First-principles data

A surface Ta atom (bonded to H and 5 N; 0.5 Å below the adsorbate-free surface's top heavy atom) beside reacted HCl (split into Cl (on Ta) and H (on Ta)) on bare cubic TaN(100), distorted (coverage 0.65 per nm²) was studied in RPBE ΔSCF on r2SCAN+rVV10 geometries (remark: its lab check passed, but had no case like this; the thin slab distorts; the surface is metastable, as it has a lower form; the slab is probably too thin, so it may be 0.4 eV off; other products may be lower), where its core-level Ta 4f7/2 binding-energy shift (relative to the substrate's own line) equals -0.33 eV.
the reaction Al(CH3)3* → Al(CH3)2* + CH3* on Al/Ni-terminated NiAl(110) precovered with 1.2 iPr-amd per nm² (1.64 nm² cell, iPr-amd: N,N'-diisopropylacetamidinate) was studied in rev-vdW-DF2 (remark: this method missed its lab check on clean surfaces' barriers; the saddle has no imaginary mode on a rigid slab; the clean surface's cell may differ in width), where its energy of the transition state less that on the clean surface, both relative to the gas equals 0.41 eV.
interstitial H in amorphous In-Ga oxide (In:Ga = 2:1) (180-atom sample no. 2, Fermi level at the conduction band minimum, against ½H2) was studied in HSE06 (relaxed in HSE06) (remark: a learned potential made the glass; the activation energy is too high, to judge by measurements), where its lowest formation energy plus long-range migration barrier (charge +1) equals 0.16 eV.
Cl on O's site in amorphous InGaZnO4 (cooled at 3 K/ps) (at an O site originally bonded to Ga at 1.89 Å, Ga at 1.89 Å, Ga at 1.92 Å) was studied in DFT (r2SCAN) (remark: a learned potential made the glass; not checked against measurements; one site in one model; includes a lasting rearrangement of the glass), where its transition level below conduction band (+1/-1) equals -0.93 eV.
interstitial oxygen in amorphous indium gallium zinc oxide (In:Ga:Zn = 4:1:1) (at a site where it rests at charge 0 as a peroxide ion, with O bonded to In at 2.32 Å, In at 2.35 Å, Zn at 2.49 Å, and O bonded to In at 2.24 Å, In at 2.27 Å, In at 2.62 Å) was studied in DFT (r2SCAN) (remark: a learned potential made the glass; not checked against measurements, and a related check on crystals missed; one site in one model; includes a lasting rearrangement of the glass), where its transition level above valence band (0/-2) equals 0.92 eV.
the aqueous cleavage of the Si-O bond of Si(OSiH3)3-OH (a cluster model of SiO2) by HF (3 further explicit waters, etchant at 1 mol/L, associative path) was studied in LC-ωPBE-D3(BJ)/SMD//B3LYP-D4 (remark: this method missed its lab check), where its Gibbs energy of the reactant complex relative to the separated reactants (25 °C) equals 23.8 kJ/mol, its Gibbs energy of the first transition state relative to the separated reactants (Si-F forms and 2 H transfers, 25 °C) equals 62.8 kJ/mol, its Gibbs energy of the first intermediate relative to the separated reactants (adduct, 25 °C) equals 54.8 kJ/mol, its Gibbs energy of the second transition state relative to the separated reactants (2 H transfers, 25 °C) equals 57.3 kJ/mol, its Gibbs energy of the second intermediate relative to the separated reactants (adduct, 25 °C) equals 31.7 kJ/mol and its Gibbs energy of the third transition state relative to the separated reactants (Si-O breaks, 25 °C) equals 44.8 kJ/mol.
Within rev-vdW-DF2, H2 adsorbed on Ru(10-15) precovered with 2.4 (Cp) per nm² (1.69 nm² cell) (remark: the search may have missed a lower arrangement of the layer) is found to have a net Bader charge on the adsorbate of -0.11 e, a work function change on adsorption of 0.04 eV and a highest harmonic wavenumber of the adsorbate of 2148 cm-1.
B2 ScCu (space group #221) ((111) top surface, current in that plane and perpendicular to [10-1], single crystal with fully diffuse surfaces) was studied in r2SCAN + a Boltzmann size-effect model (remark: not checked against measurements; its bulk resistivity comes from a calculation that missed its lab check), where its thin-film resistivity at 295 K (5 nm thick) equals 33.5 μΩ cm, its thin-film resistivity at 295 K (10 nm thick) equals 27.7 μΩ cm and its thin-film resistivity at 295 K (20 nm thick) equals 25.0 μΩ cm.
Titanium in an interstitial position in diamond cubic Si (space group #227) (charge +2, spin 1, about C3v symmetry, nucleus: Si with 4 Si at 2.34 to 2.47 Å and 1 Ti at 2.48 Å, 2.48 Å from the atom with the most spin, mean of 3 alike) was studied in PBEsol on HSE06 geometries, where its net spin on the atom (in its Voronoi cell) equals 0.041 electrons.
the gas-phase reaction GaCl(NH2)2 → Ga(NH2)2 + Cl was studied in a collision-limit estimate on PBE0-D3(BJ) (remark: not checked against measurements), where its log10 of an upper bound on the high-pressure rate constant in s⁻¹ (200 °C) equals -31.8, its log10 of an upper bound on the high-pressure rate constant in s⁻¹ (300 °C) equals -23.4 and its log10 of an upper bound on the high-pressure rate constant in s⁻¹ (400 °C) equals -17.5.
The reaction Al-O + H2O → Al-OH + H-O of one molecule with one Al-O bond in amorphous Zr$_2$Al$_2$O$_7$ network (at one 2.08 Å bond picked as typical, with the attacked Al bonded to 5 O, and the leaving O to 2 Al and 2 Zr at angles of 91°, 94° and 109° to the bond, with the molecule beside it, before it reacts) was studied in r2SCAN+rVV10 (remark: a learned potential made the glass; other bonds change too), where its distance from the attacked Al to the leaving O equals 2.83 Å, its distance from the attacked Al to the molecule's O equals 2.02 Å, its distance from the molecule's O to the transferred H equals 1.03 Å and its distance from the leaving O to the transferred H equals 2.69 Å.
Ru(EtCp)2 adsorbed on 4H-SiC(0001), with one OH on each top Si atom (coverage 1.02 per nm², intact) was studied in r2SCAN+rVV10 (remark: an idealized termination), where its deformation energy of the surface equals 0.02 eV, its deformation energy of the adsorbate equals 0.02 eV, its interaction energy of the deformed adsorbate and surface equals -0.76 eV and its nonlocal dispersion term of the adsorption energy equals -0.62 eV.
Within scalar-relativistic PBE0, the neon–strontium neutral-atom pair in isolation (lowest electronic state found, relative to the separate atoms) (remark: not checked against measurements) is found to have an interaction energy (1.8 Å apart) of 3.151 eV, an interaction energy (2 Å apart) of 1.473 eV, an interaction energy (2.2 Å apart) of 0.749 eV, an interaction energy (2.4 Å apart) of 0.429 eV, an interaction energy (2.6 Å apart) of 0.274 eV and an interaction energy (2.8 Å apart) of 0.185 eV.
Within harmonic transition-state theory on RPBE//rev-vdW-DF2, the reaction HCl* → Cl* + H* on Si-terminated tetragonal MoSi2(112) precovered with 4.8 Cl per nm² (1.24 nm² cell) (remark: the surface itself rearranges; the layer rearranges into a higher form than its reference, and a lower one may exist) is found to have a log10 of the backward rate constant in s⁻¹ (300 °C, per site at unit coverages) of 1.3 and a log10 of the reaction probability per collision from the gas (300 °C, if the layer doesn't block it) of -11.2.
Within optB88-vdW//rev-vdW-DF2, cyclo-CH(SiI$_2$)CHCHCHCH adsorbed on the Ni/Si-terminated NiSi(111) surface (remark: the same calculation in rev-vdW-DF2 missed its lab check) is found to have a formation energy (against HI(g), SiH4(g), CH4(g) and H2(g)) of 1.80 eV.
Within LAK on r2SCAN geometries, an O atom (bonded to 2 In, 1 Ga and 1 Zn; 3.52 Å from the defect) at interstitial H (charge +1; as a hydroxyl; nearest metals In at 2.5 Å, In at 2.7 Å, Ga at 3.0 Å, In at 3.2 Å and In at 3.3 Å) in amorphous oxide with a metal composition of In:Ga:Zn = 1:4:1 (remark: such values missed their lab check; a learned potential made the glass) is found to have a quadrupole coupling C_Q of ¹⁷O of -3.39 MHz.